First-principles data

gaseous SiCl(SH), name: chloro(sulfanyl)silicon
functional: G0W0@ωB97X-D3(BJ)//ωB97X-D3(BJ)
remark: not checked against measurements
binding energy of occupied level 8 (counted from the highest, with levels of like energy grouped): 23.1 eV
binding energy of occupied level 9 (counted from the highest, with levels of like energy grouped): 25.4 eV

hydrolytic Ge–O scission in aqueous acid (H₃O⁺) of the Ge(OH)₃-OSiH₃ cluster representing the oxide of SiGe, 6 further explicit waters, etchant at 1 mol/L, associative path
functional: ωB97M-V/SMD//B3LYP-D4
remark: this method missed its lab check; the change with temperature is unreliable; probably too high, as the hydronium must stay beside the bond
Gibbs energy barrier at 80 °C (largest rise from the reactants or any minimum reached first): 59.3 kJ/mol
log10 of the Eyring rate per bond in s⁻¹ (80 °C, 1 mol/L of etchant): 4.1
Gibbs energy barrier at 160 °C (largest rise from the reactants or any minimum reached first): 76.7 kJ/mol
log10 of the Eyring rate per bond in s⁻¹ (160 °C, 1 mol/L of etchant): 3.7

freestanding Hf₀.₅Zr₀.₅O₂ membrane with (100) faces and 8 cation layers, derived from the tetragonal P42/nmc polymorph, indexed on a 3.6 × 3.6 × 5.2 Å cell, Hf and Zr in alternate planes, with 3 NH3 taken up on each face per 37 Å² cell
functional: r2SCAN+rVV10
remark: not checked against measurements
surface energy (mean of both faces, relative to the crystal and free NH3 at 0 K): 0.3 J/m²
energy relative to the bulk monoclinic (P21/c) phase and free NH3 at 0 K: 195.7 meV per cation
energy of the crystal that it was cut from relative to the bulk monoclinic (P21/c) phase: 94.5 meV per cation

ruthenium monosilicide (RuSi) [Pm-3m, cubic], vacancy-mediated migration of lithium, on Si's site, paired with a vacancy of Si
functional: optB86b-vdW on r2SCAN geometries
remark: not checked against measurements; may not be converged with the cell's size
solute-vacancy binding energy (positive if they attract): -0.32 eV

hafnium(III) nitride (HfN) [Fm-3m, cubic], in shear on (110) along [1-10], other stresses relaxed
functional: r2SCAN
remark: this method missed its lab check; in r2SCAN an instability sets in before the peak
ideal shear strength (first peak of the true stress): 27.3 GPa
ratio of the ideal strength to the shear modulus: 0.103

reaction SiH3N(CH3)2* → N(CH3)2* + SiH3* on Co/Si-terminated CoSi(100) precovered with 3.2 Me-amd per nm², 1.56 nm² cell, Me-amd: N,N'-dimethylacetamidinate
functional: rev-vdW-DF2
remark: this method missed its lab check on clean surfaces' barriers; the layer has a lower arrangement that the search missed; only an estimate, as no saddle converged
energy of the transition state relative to the gas-phase reactant: 1.34 eV

amorphous In-Ga-Zn oxide (In:Ga:Zn = 2:1:1), O atom (neighbours Ga at 1.90 Å (which has 4 O), In at 2.11 Å (5 O), In at 2.21 Å (6 O), Zn at 2.25 Å (5 O); 3.72 Å from the defect) at an O vacancy (charge 0; the missing O was bonded to 2 In, 1 Ga and 1 Zn; nearest metals Ga at 2.2 Å, Zn at 2.2 Å, In at 2.3 Å, In at 2.6 Å and In at 3.0 Å), 1 eV broadening, energy scale calibrated to ZnO's measured peak
functional: r2SCAN with a full core hole
remark: such values missed their lab check; a learned potential made the glass; includes a lasting rearrangement of the glass
onset of the O K-edge absorption (where the cross-section reaches 0.25 Mb): 532.23 eV
centroid of the O K-edge absorption (over 528 to 548 eV): 538.25 eV
peak energy of the O K-edge absorption (1st of 3 peaks): 535.0 eV
peak energy of the O K-edge absorption (2nd of 3 peaks): 537.9 eV
peak energy of the O K-edge absorption (3rd of 3 peaks): 542.8 eV

hydroxylated monoclinic (-111) HfO₂ with surface densities of 2.3 × 10¹⁴ cm⁻² terminal OH, 2.3 × 10¹⁴ cm⁻² bridging OH and 2.3 × 10¹⁴ cm⁻² H₂O, intact adsorbed iPrOH, coverage 0.76 per nm²
functional: r2SCAN on r2SCAN+rVV10 geometries
shift of the vacuum level by the adsorbate (relative to the adsorbate-free surface): -0.50 eV

interstitial B at the metastable form of the coincidence interface of C54 TiSi2(001) with N-terminated wurtzite AlN(000-1), one solute atom per 0.79 nm², matched at 4:9 surface cells, rotated by 0.1°, AlN strained by 2.5% and 1.9%, with a the shortest axis and c the longest
functional: RPBE
remark: the same calculation in r2SCAN missed its lab check; an idealized interface, with no sites tried inside the AlN; the clean interface may be only metastable; the conductor would break within itself first; the fracture surfaces are metastable
Rice-Wang change in the work of separation per solute atom (negative if embrittling) (solute on the TiSi2 fracture surface): -0.17 eV

α-cristobalite SiO₂(101) with single silanols (one OH per surface Si) at 4.9 per nm², reaction O-H* + SbCl3 → O-SbCl2* + HCl (first ligand exchange), 1.63 nm² cell
functional: RPBE//r2SCAN+rVV10
remark: r2SCAN+rVV10 missed its lab check on barriers
activation barrier (largest rise from a minimum to a saddle): 0.85 eV
transition-state energy (relative to the separated reactants): 0.93 eV
reverse barrier (largest rise from a minimum to a saddle): 0.10 eV
overall barrier (largest rise from any state to a later one, desorption included): 0.93 eV

V_O defect in the interface region of a-SiO₂ on a-InGaZnO₄, interface model 2, 0.5 Å into the amorphous InGaZnO4 from interface 1
functional: TASK
remark: one site in one model; shallow levels aren't counted; includes a wider rearrangement of the stack; a lower structure may be missing
stable charge with the Fermi level at the CBM of amorphous InGaZnO4: -2 e

initially bare tetragonal SrTiO3(001), TiO2-ended, after replacing 7.4 O per nm² by S, 1.21 nm² cell
functional: r2SCAN+rVV10
remark: a rebuilt layer, which a real surface needn't reach; from a provisional projection
mean ICOHP of the intact back bonds to O before the modification (surface Ti bonded to 1 S of the added atoms): -4.85 eV
mean ICOHP of the intact back bonds to O after the modification (surface Ti bonded to 1 S of the added atoms): -4.86 eV